First-principles data

Compound, Space group, System, Method, Remark, Result
"the aqueous conversion of [TaO(C3H2O4)(OH)3]²⁻ (distorted octahedral, singlet, ligand bound by 2 carboxyl O) to [TaO(C3H2O4)(OH)3(H2O)]²⁻ (octahedral, singlet, ligand bound by 1 carboxyl O)", -, "balanced by liquid water; ligand, in any protonation state: malonate", LC-ωPBE-D3(BJ)/SMD//B3LYP-D4 with no outer waters, not checked against measurements, standard-state Gibbs free energy change (25 °C) 33.2 kJ/mol
ordered Hf0.5Zr0.5O2, "Pc, no. 7", "Hf-site Rh (Rh_Hf), polar orthorhombic phase, Hf and Zr in alternate (001) planes, charge +1, spin 1, about C1 symmetry, nucleus: Zr with 7 O at 2.03 to 2.33 Å, 3.4 Å from the atom with the most spin", r2SCAN on HSE06 geometries, hardly checked against measurements for such a metal; the isotropic part lacks core polarization; in a test radical the isotropic part was over 25% off the all-electron value, anisotropic component (A∥ − A_iso)/2 of the ⁹¹Zr hyperfine tensor -0.74 MHz
α-quartz SiO2(0001) surface at a geminal hydroxyl coverage of 9.7 nm⁻², -, "Cl atom (bonded to In; one of 3 alike) of intact adsorbed InCl3, coverage 0.70 × 10¹⁴ cm⁻²", r2SCAN+rVV10, -, interatomic distance between bonded Cl and In atoms 2.34 Å; height h above the top non-H atom of the adsorbate-free slab 2.1 Å
α-gallium nitride, -, "N-site S complexed with a Ga monovacancy (S_N–V_Ga), net spin moment: 1 μB for charge -1, 0 μB for charge -2", HSE, "from an extrapolated curve; such barriers missed their lab check, and real ones can be far lower", "classical thermal barrier for hole capture from the 1D configuration-coordinate model, starting charge state -2 1.03 eV"
zirconium silicate, "I41/amd, no. 141", "O-site N complexed with an O monovacancy (N_O–V_O), charge +2, spin 1/2, about Cs symmetry, nucleus: Zr with 6 O at 2.01 to 2.22 Å and 1 N at 2.28 Å, 2.28 Å from the atom with the most spin", PBEsol on HSE06 geometries, the isotropic part lacks core polarization, anisotropic component (A∥ − A_iso)/2 of the ⁹¹Zr hyperfine tensor 0.60 MHz
monoclinic HfO2(010) sandwiched between TiN(001) electrodes, -, O atom (bonded to 1 Al at 1.84 Å and 2 Hf at 2.07 to 2.19 Å; bonded to the added Al; 2.2 Å into the monoclinic HfO2(010) from the electrode's outer plane) at Al on Ti's site (0.4 Å outside the electrode's outer plane) in a stack, r2SCAN ΔSCF, "atoms' shifts narrowly missed their lab check; one small model of the interface; the stack has a lower, rebuilt form", O 1s core-level shift relative to the same atom in the defect-free structure 0.39 eV
"an As dangling bond (backed by one As, one Ga and one In) near the interface of Al2O3 on As-terminated In0.5Ga0.5As(001)", -, "1.4 Å into the In0.5Ga0.5As from interface 2, the lower As-terminated (001) face of In0.5Ga0.5As against Al2O3, total charge 0, reaction: among the atoms of As• + H2S, a step that forms As-S", r2SCAN+rVV10, "one path at one site in one model; a more direct path may be much lower; the start was held apart, and is no minimum; a doubtful saddle; no saddle lies above both ends; not checked against measurements", Ea (forward) 0.00 eV
6-coordinate surface site on α-AlF3(01-12), -, "ligand transfer F* + Zn(C2H5)2 → C2H5* + ZnF(C2H5), which hands C2H5 to a top Al atom (originally bonded to 6 F), in-plane supercell area: 1.92 nm2", RPBE//r2SCAN+rVV10, not checked against measurements, "adsorption energy before reaction (negative if bound) 0.34 eV; overall reaction energy, separated reactants to separated products 0.94 eV"
"aqueous conversion of [Co(C3H4N2)2(OH)(H2O)3]⁺ (octahedral, quartet, ligand bound by 2 ring N, protonated at ring N ×2) to [Co(C3H4N2)2(OH)(H2O)2]⁺ (trigonal bipyramidal, quartet, ligand bound by 2 ring N, protonated at ring N ×2)", -, "balanced by liquid water; ligand, in any protonation state: pyrazole", ωB97M-V/SMD//B3LYP-D4 with no outer waters, not checked against measurements, standard-state Gibbs free energy change (25 °C) 1.6 kJ/mol
HfF4 bulk phase, C2/c, etch reaction HfF4(s) + 3 Htfac(g) → HfF(tfac)3(g) + 3 HF(g) (tfac = trifluoroacetylacetonate), HSE06-D3(BJ)//r2SCAN+rVV10, only r2SCAN+rVV10 has a lab check's verdict, total reaction energy per atom removed 2.01 eV
reaction N2H4* → 2 NH2* on Ir(211) precovered with 1.6 hfac per nm², -, "1.82 nm² cell, hfac: hexafluoroacetylacetonate", rev-vdW-DF2, -, "stretched N–N distance of the dissociating bond in the transition state 1.87 Å; ν‡ (magnitude of the imaginary frequency, fixed slab) 369 cm⁻¹; Q_ads^TS (Bader, net) 0.11 e; ZPE(TS) − ZPE(reactant state) -0.12 eV"
theta-alumina, -, "O-site F complexed with Al-site Hf (F_O–Hf_Al), charge -1, spin 1/2, on the O site with 3 Al at a mean 1.83 Å and the Al site with 6 O at a mean 1.93 Å, about C1 symmetry, nucleus: Al with 3 O at 1.80 to 1.89 Å, 2.8 Å from the atom with the most spin", HSE, the isotropic part lacks core polarization, smallest-magnitude principal value of the ²⁷Al hyperfine tensor -4.02 MHz; aluminum-27 A-tensor principal value ranked second by magnitude 5.96 MHz; largest-magnitude principal value of the ²⁷Al hyperfine tensor 36.5 MHz
zinc-blende GaAs, F-43m, "C on As's site next to Ga on As's site, charge 0, spin 1/2, about Cs symmetry, nucleus: As with 4 Ga at 2.46 to 2.48 Å, 3.79 Å from the atom with the most spin, mean of 2 alike", HSE, probably depends on the cell's size; the isotropic part lacks core polarization; in a test radical the isotropic part was over 25% off the all-electron value, ⁷⁵As A-tensor principal value closest to zero 8.57 MHz; intermediate-magnitude principal value of the ⁷⁵As hyperfine tensor 10.9 MHz; ⁷⁵As principal hyperfine coupling constant of largest magnitude 42.8 MHz
reaction NiCp(NO)* → Ni(NO)* + (Cp)* on Ni-terminated δ-Ni2Si(100) (axes b < a < c) precovered with 4.8 I per nm², -, periodic surface cell of 1.05 square nanometres, rev-vdW-DF2, this method missed its lab check on clean surfaces' barriers; the saddle has no imaginary mode on a rigid slab; the clean surface was searched harder than the layer; it binds differently on the clean surface, difference in gas-referenced transition-state energy between the covered and clean surfaces (covered − clean) 1.32 eV
"solution-phase oxidation by HO2⁻ of the Ge–Si linkage in Ge(OH)F2–SiH3 (a cluster mimicking SiGe, with water as solvent)", -, "with 3 extra water molecules treated explicitly, 1 mol L⁻¹ etchant, oxidation via a multistep mechanism", ωB97M-V/SMD//B3LYP-D4, this method missed its lab check, relative electronic energy of the pre-reactive complex (separated reactants set to zero) -71.9 kJ/mol; Eel(TS1) − Eel(separated reactants) for Ge–O bond formation with 2 H transfers -38.2 kJ/mol; ΔE_elec of the first intermediate (adduct) vs. separated reactants -63.8 kJ/mol; electronic energy of the second intermediate relative to the separated reactants (with the bond broken and nothing in its place) -179.2 kJ/mol; electronic energy of the third transition state relative to the separated reactants (2 Ge-O bonds form and O-O breaks) -98.8 kJ/mol; E_elec(PC) rel. to isolated reactants -585.6 kJ/mol
non-crystalline GeSe, -, "reaction Ge-Se + HF → Ge-F + H-Se of one molecule with one Ge-Se bond, one bond selected for low ETS, r = 2.55 Å, CN(attacked Ge) = 2 Se, CN(leaving Se) = 2 Ge, θ(Ge–Se–Ge) = 107°", r2SCAN on r2SCAN+rVV10 geometries, the same calculation in r2SCAN+rVV10 missed its lab check on reaction energies; a learned potential made the glass; the attacked bond doesn't fully break, "reaction energy ΔE referenced to the isolated molecule and the bare glass, negative if favorable -0.04 eV"
luzonite Ga3AlAs4, P-43m, "Cu on Ga's site, an ordered alloy", r²SCAN, -, "nearest-neighbor Cu-As distance (charge state -1) 2.39 Å; distance of the Cu atom from the lattice site, charge -1 0.02 Å; nearest-neighbor Cu-As distance (charge state -2) 2.36 Å; distance of the Cu atom from the lattice site, charge -2 0.00 Å"
pre-reactive complex for the protonolysis reaction ScClF2 + HF → ScF3 + HCl in the gas phase, -, total electron spin 0, ωB97X-D3(BJ), -, r_Sc–Cl (bond cleaved in the reaction) 2.39 Å; bond order (Mayer) of the Sc–Cl bond broken on going from reactants to products 0.79; r_H–F (bond cleaved in the reaction) 0.98 Å; bond order (Mayer) of the H–F bond broken on going from reactants to products 0.79; separation of the scandium and fluorine atoms between which the reaction forms a bond 2.20 Å; Sc-F Mayer bond order (bond formed by the reaction) 0.29
4H-SiC, P63mc, "vanadium (V, which isn't a vacancy) on Si's site next to interstitial F, in its lowest form at each charge", DD-r2SCAN, not checked against measurements, "relaxation volume for q = -2, EF at the VBM 14.8 Å³; defect relaxation volume in charge state -2 at EF = E_CBM 13.8 Å³; rate of change of the formation energy with equibiaxial tensile strain in (001), charge -2, Fermi level at the top of the valence band -325 meV/%; rate of change of the formation energy with uniaxial-stress tensile strain along [100], q = -2, Fermi energy at the valence band edge, lowest value over orientations -136 meV/%; maximum strain derivative of the defect formation energy over orientations, uniaxial tension along [100], charge state -2, Fermi level at the VBM -117 meV/%"
zirconium disilicide, "Cmcm, no. 63", "Si-site Zn (Zn_Si), most favorable crystallographically distinct site", optB86b-vdW on r2SCAN geometries, not checked against measurements, dissolution energy of Zn with elemental bulk Zn and Si as reference states 0.16 eV
amorphous Si3N4 with 4.3 F and 4.3 NH per nm², -, "N atom (bonded to 2 C, and to Si of the surface) of intact adsorbed pyridine, coverage 0.86 per nm²", r2SCAN on r2SCAN+rVV10 geometries, "one small patch, and a learned potential made the glass; the surface is metastable, as it has a lower form", Bader charge on N in the ground state -1.42 e
bare Rh(111), -, "C atom (bonded to 2 C, and to 2 Rh of the surface) of intact adsorbed dicobalt hexacarbonyl tert-butylacetylene, coverage 1.01 per nm²", PBEsol ΔSCF on r2SCAN+rVV10 geometries, "its lab check passed, but had no case like this; partly dissociated, with a bond stretched by over 18%; at best metastable, as a reacted form is lower", "EB(C 1s) (EF = 0, calibrated to one experimental line) 283.89 eV"
Pca21 HfO2(001) capacitor with NiO2-terminated LaNiO3(001) electrodes under short-circuit boundary conditions, -, "8 cation planes, electrodes of cubic perovskite LaNiO3 strained to the film lattice, abrupt interfaces and one polar domain, P referenced to centrosymmetric cubic fluorite", self-consistent HSE06 on r2SCAN+rVV10 geometries, "the same calculation in HSE06 missed its lab check; the electrode is strained by up to 6.6%; an electrode reconstructed; sensitive to spin; a band edge is near the Fermi level in r2SCAN+rVV10, so carriers may spill into the film; a hybrid is unreliable in the metal", Schottky barrier for electrons ΦBn (P away from the contact) 5.55 eV; conduction-band offset from the electrode Fermi level (P toward the interface) 5.29 eV; hole barrier height for polarization directed away from the interface 0.57 eV; p-type Schottky barrier with polarisation pointing towards the interface 0.83 eV
Si dangling bond (backed by three O) with added O near the interface of SiO2 on Si0.75Ge0.25(110) strained to Si, -, "d_int = 4.3 Å (in a-SiO2, from interface #2)", HSE, "one site in one model; the site was built around H, so may be tight; a lower structure may be missing; not checked against measurements", "oxygen binding energy (positive when bound, relative to the free atom) for a charge-conserving reaction at q = 0 4.97 eV; oxygen binding energy (positive when bound, relative to the free atom) for a charge-conserving reaction at q = -1 6.97 eV; energy released on binding a free O atom when EF lies at the top of the Si0.75Ge0.25 valence band 4.66 eV; BE w.r.t. free O atom (positive = bound, midgap EF in Si0.75Ge0.25) 5.56 eV; energy gain on capture of a neutral O atom from vacuum (Fermi level at the Si0.75Ge0.25 conduction-band minimum, positive if exothermic) 6.13 eV"
"cubic rocksalt (B1) GaN with calcium and niobium substituting 8.33% and 4.17% of the cations, respectively", -, "zero stress, one Ga42Ca4Nb2N48 special quasirandom structure (SQS)", HSE06 on r2SCAN+rVV10 geometries, this method missed its lab check, theoretical bandgap (counting any defect levels) 2.32 eV
"amorphous mixed oxide of indium, gallium and zinc in the atomic proportions 1:4:1", -, "Ga atom (neighbours O at 1.87, 1.90 and 1.90 Å; nearest metal Ga at 3.03 Å; 1.72 Å from the defect) with the most spin in its sphere at an O vacancy with one H 2.3 Å away (charge 0; as H on metal; the missing O was bonded to 1 In and 2 Ga; the metals nearest to the vacant site are Ga at 1.7 Å, Ga at 2.0 Å, In at 2.2 Å, Zn at 3.1 Å and Ga at 3.2 Å)", r²SCAN, a learned potential made the glass; this form is never the stable one in HSE06, atomic s spin population ρs in the PAW sphere 0.154 electrons; atomic p spin population (PAW sphere) 0.121 electrons; d-orbital spin population in the atom's PAW sphere 0.005 electrons
an extra Ir atom in amorphous TiSi2O6, -, Fermi level at mid-gap, r²SCAN, not checked against measurements; a learned potential made the glass, energetically favored charge state 1 e
BN, F-43m, "Be on B's site next to Mg on B's site, charge -1, spin 1/2, about Cs symmetry, nucleus: Be with 4 N at 1.64 to 1.67 Å, part of the defect, 1.64 Å from the atom with the most spin", r2SCAN on HSE06 geometries, -, ⁹Be Fermi contact parameter 5.22 MHz; ⁹Be anisotropic hyperfine parameter b (A∥ = a + 2b) -0.79 MHz; e²qQ/h (⁹Be) 0.58 MHz; Voronoi spin population of the atom 0.002 electrons
"intermediate in the aqueous cleavage of the Si-C bond of Si(OH)3-CH2F (a cluster model of a low-k film, as made or after a plasma) by OH⁻", -, "3 further explicit waters, etchant at 1 mol/L, associative path; at this point: adduct", B3LYP-D4/C-PCM, -, Si–C distance to the leaving group 1.914 Å
Ni(CH2CHCH2)2(g) + 3 N2H4(g) → Ni(s) + 6 HCN(g) + 8 H2(g), -, -, RPBE//rev-vdW-DF2, "this method missed its lab check, putting depositions too far uphill", reaction energy (electronic) 5.41 eV; reaction free energy at 200 °C with each gas at 1 bar -3.10 eV; reaction free energy at 300 °C with each gas at 1 bar -4.45 eV; reaction free energy at 400 °C with each gas at 1 bar -5.82 eV
"aminated monoclinic HfO2(001), with 3.8 bridging NH2 and 3.8 bridging OH per nm²", -, "reaction N-H* + AlMe3 → N-AlMe2* + CH4 (first ligand exchange), computational cell spanning 1.06 nm^2", transition-state theory on RPBE//r2SCAN+rVV10, r2SCAN+rVV10 missed its lab check on barriers, log10(r/s⁻¹) per free site from the gas at 1 Torr and 300 °C -7.8; log10(r/s⁻¹) per free site from the gas at 1 Torr and 400 °C -6.6
amorphous Ga-Zn-O with Ga:Zn = 1:2, -, "O atom (bonded to 3 Zn; 2.81 Å from the defect) at interstitial H (charge -1; as a hydroxyl; nearest metals Ga at 2.5 Å, Zn at 2.6 Å, Zn at 2.7 Å, Zn at 2.8 Å and Ga at 2.8 Å)", r²SCAN, "not checked against measurements; a learned potential made the glass; metals trap two of the electrons, and in HSE06 such forms are almost never as stable as charge +1; without the cell's charged background, about 0.2 eV higher per unit of positive charge; with the core hole its sign may differ", "O 1s binding energy shift without final-state effects, relative to the O average in the defect-free film -0.39 eV; defect-induced initial-state shift in the O 1s binding energy of the same atom 0.10 eV"